First-principles data

monoclinic AlMoNb3W in Cm was studied in r²SCAN, where its mean distance from Mo to its 8 nearest neighbours equals 2.765 Å and its mean distance from Nb to its 8 nearest neighbours equals 2.820 Å.
Within r²SCAN, orthorhombic Cr4InMoV6 in Immm is found to have a mean distance from Mo to its 8 nearest neighbours of 2.602 Å.